PET-OMat-S (machine-learned potential) gives a neutral Se vacancy (next to 1 Al, 2 Cr and 1 Zn) in Zn2Cr3AlSe8 [R-3m] (28-atom cell, from the pure elements) an E_form of 2.68 eV. r2SCAN predicts that a neutral H interstitial in Lu2GeSiO7 [Cm] (33-atom cell, from the pure elements) has an E_form of 2.94 eV. r2SCAN+rVV10 gives a neutral Ni vacancy in MnNi2Zn [P4/mmm] (32-atom cell, from the pure elements) (remark: doubtful: it includes the strain energy of another functional's geometry) an E_form of 1.51 eV. PET-OMAD-S (machine-learned potential) predicts that a neutral Ta antisite on the Ti site (Ta_Ti) in C4 Nb1 Ta1 Ti2 [Pmmm, orthorhombic] (32-atom cell, μi = μi(pure element)) has an E_form of 0.52 eV. BEEF-vdW predicts that a neutral Sb-on-Pb antisite (next to 3 Sb) in K2Pb2AsSb [P3m1] (24-atom cell, from the pure elements) (remark: doubtful: it includes the strain energy of another functional's geometry) has an E_form of 0.22 eV. HSE06 gives a neutral Te antisite on the Cd site (Te_Cd) (site 2 of 4) in Cd4 Hg2 S3 Te3 [P1, triclinic] (24-atom cell, μi = μi(pure element)) (remark: doubtful: it includes the strain energy of another functional's geometry) an E_form of 2.89 eV. HSE06 predicts that a neutral As antisite on the Sb site (As_Sb) (next to 1 Al and 3 Ga) in Al1 As1 Ga1 Sb1 [R3m, rhombohedral] (32-atom cell, μi = μi(pure element)) (remark: doubtful: it includes the strain energy of another functional's geometry) has an E_form of -0.51 eV. HSE06 gives a neutral Ge-site vacancy (V_Ge) (3-fold site) in Ge6 S3 Sn1 Te4 [Cm, monoclinic] (28-atom cell, μi = μi(pure element)) (remark: doubtful: it includes the strain energy of another functional's geometry) an E_form of 0.32 eV. r2SCAN gives a neutral Sc antisite on the Sr site (Sc_Sr) in O6 Ru1 Sc1 Sr2 [R-3, rhombohedral] (30-atom cell, μi = μi(pure element)) (remark: not the ground state) an E_form of -0.47 eV. LDA predicts that a neutral Cd interstitial in Cd5ZnS6 [Pm] (24-atom cell, from the pure elements) (remark: doubtful: it includes the strain energy of another functional's geometry) has an E_form of 2.17 eV. PBEsol predicts that a neutral Sc-site vacancy (V_Sc) in Ir4 Sc1 Y3 [P4/mmm, tetragonal] (32-atom cell, μi = μi(pure element)) (remark: doubtful) has an E_form of 4.81 eV. r2SCAN gives a neutral interstitial H atom (H_i) in Ba1 Bi1 O6 Os1 [P312, trigonal] (27-atom cell, μi = μi(pure element)) an E_form of 1.23 eV. r2SCAN+rVV10 predicts that a neutral Fe vacancy (site 2 of 4) in Mo3RuFe8 [P3m1] (36-atom cell, from the pure elements) (remark: doubtful: it includes the strain energy of another functional's geometry) has an E_form of 1.01 eV. r2SCAN predicts that a neutral Nb-site vacancy (V_Nb) (site 2 of 4) in C1 N1 Nb2 [P3m1, trigonal] (32-atom cell, μi = μi(pure element)) has an E_form of 2.82 eV. r2SCAN predicts that a neutral Fe-site vacancy (V_Fe) (next to 4 Ni, 4 Pd and 4 Pt) in Fe2 Ni3 Pd1 Pt2 [P4mm, tetragonal] (32-atom cell, μi = μi(pure element)) (remark: doubtful: it includes the strain energy of another functional's geometry) has an E_form of 1.31 eV. vdW-DF predicts that a neutral La-site vacancy (V_La) (next to 2 Ir) in Ga2 Ir1 La5 [Pbam, orthorhombic] (32-atom cell, μi = μi(pure element)) (remark: doubtful: it includes the strain energy of another functional's geometry) has an E_form of 1.64 eV. PBEsol gives a neutral Hf-site vacancy (V_Hf) (site 2 of 2) in Hf2 Nb1 O8 Ti1 [P1, triclinic] (36-atom cell, μi = μi(pure element)) (remark: doubtful) an E_form of 6.55 eV. r2SCAN predicts that a neutral B interstitial in MgHfPt14 [P4/mmm] (32-atom cell, from the pure elements) has an E_form of -0.41 eV. HSE06 predicts that a neutral Se vacancy (site 1 of 3) in Cd5S2Se3 [Cm] (30-atom cell, from the pure elements) has an E_form of 3.06 eV. BEEF-vdW predicts that a neutral interstitial H atom (H_i) in Al1 As2 Ga5 Sb4 [Pmm2, orthorhombic] (24-atom cell, μi = μi(pure element)) (remark: doubtful: it includes the strain energy of another functional's geometry) has an E_form of 1.64 eV. LDA predicts that a neutral In-site vacancy (V_In) (site 2 of 4) in In5 Te8 Zn1 [C2, monoclinic] (28-atom cell, μi = μi(pure element)) (remark: doubtful: it includes the strain energy of another functional's geometry) has an E_form of 1.04 eV. HSE06 predicts that a neutral Sr-site vacancy (V_Sr) in In3 Sr2 [Fdd2, orthorhombic] (30-atom cell, In-rich growth conditions) (remark: doubtful: it includes the strain energy of another functional's geometry) has an E_form of 1.36 eV. r2SCAN+SOC gives a neutral Ge antisite on the C site (Ge_C) (site 1 of 4) in ordered Ge1.75Si0.25C [P3m1, trigonal] (36-atom cell, μi = μi(pure element)) (remark: doubtful: it includes the strain energy of another functional's geometry) an E_form of -0.64 eV. PBEsol predicts that a neutral P-site vacancy (V_P) (site 4 of 7) in Al5 Ga1 In1 P7 [R3m, rhombohedral] (42-atom cell, μi = μi(pure element)) has an E_form of 4.12 eV.